DFT results

With r2SCAN ΔSCF on r2SCAN+rVV10 geometries, we obtain for a Si atom (in SiH3; bonded to 3 H, and to O of the surface) of reacted SiH4 (split into SiH3 (on O) and H (on Ga)) on bare amorphous InGaZnO4 (coverage 0.86 per nm²) (remark: not checked against measurements; one small patch, and a learned potential made the glass; other products may be lower) a ΔE_B(Si 2p3/2) relative to Si bound to 4 H in SiH4(g) of -0.78 eV, a Si 2p3/2 initial-state shift vs. Si bound to 4 H in SiH4(g) of 0.54 eV and an electronic relaxation part of the silicon 2p3/2 XPS shift, referenced to Si attached to 4 H in SiH4 vapour of -1.32 eV. Calculations on the gas-phase reaction Hf(MeCp)2(CH3)2 + Si(OH)2(OSiH3)2 → Hf(OSi(OH)(OSiH3)2)(MeCp)(CH3)2 + MeCpH (second reactant: a molecular model of a geminal silanol; surface modeled: silica; MeCpH: 1-methylcyclopentadiene) with ωB97M-V//ωB97X-D3(BJ) (remark: not checked against measurements; part of the path wasn't followed, so the barrier may be higher) yield an enthalpic barrier at 298 K from infinitely separated reactants along the singlet reaction path of 49.0 kJ/mol. Calculations on CH3CHNCH3 adsorbed on the Cu (111) facet with detailed balance with unit sticking on optB88-vdW//rev-vdW-DF2 (remark: the same calculation in rev-vdW-DF2 missed its lab check on binding energies) yield a log10 k_des(200 °C) in s⁻¹ of 8.6, a log10 k_des(300 °C) in s⁻¹ of 9.9 and a log10 k_des(400 °C) in s⁻¹ of 10.8. Calculations on carbon substituting for oxygen in monoclinic Ga2O3 (charge +1, spin 1/2, on the O site with 3 Ga at a mean 1.87 Å, about Cs symmetry, nucleus: C with 1 O at 1.45 Å and 3 Ga at 1.97 to 2.27 Å, part of the defect and with the most spin) with r2SCAN on HSE06 geometries (remark: this charge is never the stable one; in a test radical the isotropic part was over 25% off the all-electron value) yield a ¹³C Fermi contact term a of 147 MHz and a ¹³C anisotropic hyperfine parameter b (A∥ = a + 2b) of 61.9 MHz. With HISS, we obtain for an O vacancy in the near-interface region of SiO2 on polar-face 4H-SiC (in a-SiO2 2.6 Å from interface 1, the Si-face 4H-SiC(0001)/a-SiO2 interface, site bound to 2 Si) (remark: one site in one model; a metastable level in HSE06; the carrier is trapped on other atoms nearby; not converged with the cell's size; the same calculation in HSE06 missed its lab check) an E_t − E_v (+2/+1), 4H-SiC of 1.38 eV. With PBEsol ΔSCF on r2SCAN+rVV10 geometries, we obtain for an N atom (bonded to C and Mo; one of 2 alike) of gaseous bis(tert-butylimido)bis(dimethylamido)molybdenum (Mo(NtBu)2(NMe2)2) (isolated molecule) (remark: its lab check passed, but lacked some of these elements) a N 1s binding energy (referenced to the vacuum level, calibrated to one measured line) of 402.28 eV and a ΔE_B(N 1s) relative to N bound to 3 H in NH3(g) of -3.24 eV. Calculations on gaseous Sn(SMe)4 (name: tetrakis(methanethiolato)tin) with ωB97M-V//ωB97X-D3(BJ) yield a S 3p contribution to the orbital occupied by the extra electron at the optimized anion geometry of 49 %, a Sn 5s contribution to the orbital occupied by the extra electron at the optimized anion geometry of 23 %, a Sn 5p contribution to the orbital occupied by the extra electron at the optimized anion geometry of 21 % and a r_rms (added-electron orbital, anion at its optimized geometry) of 2.5 Å. Calculations on an O vacancy holding two H in amorphous In-Ga-Zn oxide (In:Ga:Zn = 3:1:2) with HSE (remark: a learned potential made the glass; not checked against measurements; the RPA puts such levels lower in energy) yield a std. dev. of the charge-state transition level ε(+2/0) over sites of 0.20 eV and a standard deviation over sites of the transition level ε(+2/0), including any exothermic hop at each charge of 0.21 eV. With r²SCAN, we obtain for the B interstitial at the coincidence-lattice interface between tetragonal MoSi2(110) and Si-terminated 3C-SiC(111) (most favorable segregation site, 1 solute per 0.71 nm², supercell with 4:9 surface cells, rotation angle 0.1°, in-plane strains in SiC of -2% and -2.3%) (remark: an idealized interface, with no sites tried inside the SiC) a nearest Si neighbour distance from the B solute of 2.01 Å, a nearest Mo neighbour distance from the B solute of 2.37 Å and a boron solute atomic volume from Voronoi analysis of 9.0 Å^3. With ωB97M-V//ωB97X-D3(BJ), we obtain for the gas-phase ion-pair formation e⁻ + In(NMe2) → In⁺ + NMe2⁻ + e⁻ (remark: not checked against measurements) a thermochemical threshold E_th(0 K) of 7.72 eV. With harmonic transition-state theory on optB88-vdW//rev-vdW-DF2, we obtain for H abstraction from adsorbed AlH2(N(CH3)3), giving AlH(N(CH3)3)* + H*, on Ru(0001) (remark: the same calculation in rev-vdW-DF2 missed its lab check on barriers) a log10 of the rate constant of the forward reaction in s⁻¹ at 200 °C of 12.6, a log10 of the rate constant of the forward reaction in s⁻¹ at 300 °C of 12.8, a log10 of the rate constant of the forward reaction in s⁻¹ at 400 °C of 12.9 and a log10 of the backward rate constant in site⁻¹ s⁻¹ at 300 °C and unit coverages of 12.6. With r2SCAN+rVV10, we obtain for the reaction H* + H* → H2(g) (recombinative desorption; both atoms leave one Ge atom) with both atoms from the first of two neighbouring top atoms that aren't dimerised (GeH-H and GeH-H) on H-covered Si(001)-2×1 (2.36 nm² cell) (remark: not checked against measurements) an energy change of reaction, final state = separated products of 0.95 eV and a pre-desorption reaction energy (to adsorbed products) of 1.15 eV. With RPBE//rev-vdW-DF2, we obtain for the surface reaction CH3NH_ads → CH3_ads + NH_ads over Ni(111) (remark: not checked against measurements) a reaction energy relative to isolated adsorbed species, without coadsorbate interactions of -0.18 eV. Calculations on Ir_Mo in free-standing monolayer 2H-MoS2 with dielectric-dependent range-separated hybrid r2SCAN (remark: such values missed their lab check) yield an ε(+2/+1) − E_v of 0.19 eV, an E_c − ε(+2/+1) of 2.56 eV, a (+2/+1) transition level referenced to vacuum of -6.47 eV, an ε(+1/0) − E_v of 1.30 eV, a donor ionization energy (+1/0) of 1.45 eV and a (+1/0) transition level referenced to vacuum of -5.35 eV. With PBE0-D3(BJ) on r2SCAN+rVV10 geometries, we obtain for one CO2 molecule in low-k organosilicate glass (SiCOH) with a 2:3 CH3:Si ratio (Si27C18O45H54 supercell) (single-cell bottleneck, center-to-nearest-atom distance 1.94 Å in the pristine glass, closest approach 2.41 Å between O and H) (remark: not checked against measurements; the glass is a bond-switching model; what the saddle joins is unconfirmed; the top is approximate, as no saddle converged) a permeation barrier (highest point on the lowest-barrier path through the glass, relative to the free gas) of -0.15 eV and an E_TS − E_min for diffusion (TS: highest point of the easiest path through the glass, min: lowest-energy site) of 0.15 eV. With r²SCAN, we obtain for a nitrogen interstitial next to a nitrogen interstitial in wurtzite GaN in P63mc (charge state +2, Cs symmetry) (remark: the defect has a further local mode, which wasn't calculated) a minimum N-N bond distance at the defect site of 1.279 Å and a total spin magnetic moment of 0 μB. Calculations on the first Si-Ge hydrolysis transition state (SiGe cluster model SiH(OH)2-GeH3, aqueous) (3 further explicit waters, in pure water, associative path; at this point: Si-O forms) with B3LYP-D4/C-PCM yield a Si–Ge distance to the leaving group of 2.393 Å, an unsigned wavenumber of the imaginary mode of 82 cm⁻¹, a Si···O distance for the bond being formed of 2.228 Å and an angle θ between the incipient bond and the bond to the leaving group (LG) of 84 deg. With GGA-PBEsol, we obtain for wurtzite GaN co-doped with Be (12.5% of cation sites) and Si (12.5% of cation sites) (fully relaxed, single Ga36Be6Si6N48 SQS) (remark: the same calculation in r2SCAN+rVV10 missed its lab check) an ion-clamped dielectric constant perpendicular to c of 5.58 and an electronic contribution-only relative permittivity ε_∞,33, 3 ∥ c of 5.80. Calculations on the γ-line for a rigid shift of 1/2[1-10] on the (111) plane of C in Fd-3m (on the shuffle plane, electron density n_e = 2×10²⁰ /cm³ (free carriers)) with r²SCAN (remark: not checked against measurements) yield a γ_usf with in-plane atomic positions held fixed and relaxation along the plane normal of 8948 mJ/m², a fractional slip displacement at the energy maximum, relaxed only along the plane normal of 0.5 and a τ_max (relaxed only along the normal) of 128.81 GPa. Calculations on the reaction [C2H3O2]* + Ru(C6H6)(chd) → [C2H3O2]Ru(C6H6)* + chd (Ru(C6H6)(chd) = (benzene)(1,3-cyclohexadiene)ruthenium) at a full inhibitor layer of acetic acid (bound by AcOH + NH2* → C2H3O2* + NH3; 4.3 per nm²) on non-crystalline Si3N4 with 4.3 surface NH2 and 4.3 surface NH per square nanometer (A = 1.16 nm², P = 10 Pa) with transition-state theory on rev-vdW-DF2//r2SCAN+rVV10 (remark: not checked against measurements; from a constrained structure, not a true saddle; its edge-sharing tetrahedra may be unusually reactive; one patch of a glass that a learned potential made; the slab has a lower form; the true top may be higher; with estimated vibrations) yield an activation energy for reaction out of the adsorbed state from the Arrhenius equation at 250 °C of 3.48 eV, a log10(k/s⁻¹) from the adsorbed state at 250 °C of -20.2 and a log10 of the reaction probability at 250 °C of -32.4. With HSE06 ΔSCF on r2SCAN+rVV10 geometries, we obtain for a C atom (bonded to 2 H, C and Ga, and to Al of the surface) of intact adsorbed GaEt3 on clean α-Al2O3(0001) surface (areal coverage of 0.73 per square nanometer) (remark: its lab check passed, but had no case like this; at best metastable, as a reacted form is lower) a C 1s core-electron binding energy (CEBE) from the adsorbate-free substrate's vacuum level on a scale anchored to one measured line of 289.38 eV. Calculations on Cu(acac)2 adsorbed on Al-terminated θ-CuAl2(001) (acac: acetylacetonate) with optB88-vdW//rev-vdW-DF2 (remark: the same calculation in rev-vdW-DF2 missed its lab check on binding energies; a bond is so stretched that an adsorbate may be little more than its pieces) yield a harmonic ΔG_ads at 200 °C, 10 Pa of -3.22 eV, a harmonic ΔG_ads at 300 °C, 10 Pa of -2.90 eV and a harmonic ΔG_ads at 400 °C, 10 Pa of -2.58 eV. With PBEsol ΔSCF on r2SCAN+rVV10 geometries, we obtain for a C atom (bonded to H, 2 C and Hf; one of 10 alike) of intact adsorbed HfCp2Me2 on Mo(110), with half a layer of O in threefold hollows (2×1) (coverage 0.89 per nm²) (remark: not checked against measurements; at best metastable, as a reacted form is lower; the hole is probably overscreened in this small cell; a charge-transfer final state, so the main line may lie higher) a core-level C 1s binding-energy shift (relative to C bonded to H, 2 C and Hf in gaseous HfCp2Me2, after adding the adsorbate-free surface's work function) of 0.25 eV. Calculations on the reaction Mo(PhEt)2 → Mo(PhEt)* + PhEt* (Mo(PhEt)2 = bis(ethylbenzene)molybdenum) at a full inhibitor layer of trimethoxy(propyl)silane (bound by Si(nPr)(OMe)3 → SiC5H13O2* + CH3O*; 1.7 per nm²), less one molecule per cell, on pristine (100) surface of TiN (1.78 nm² surface unit cell) with r2SCAN+rVV10 (remark: not checked against measurements; a spectator ligand has slipped on or left its metal; an unconfirmed saddle; its electronic state is in doubt) yield a transition-state energy relative to the separated reactants of 1.10 eV, an activation energy E_a referenced to the adsorbed state of 2.08 eV and a change in transition-state energy due to the inhibitor (inhibited − uninhibited, most favorable site on each) of 1.12 eV.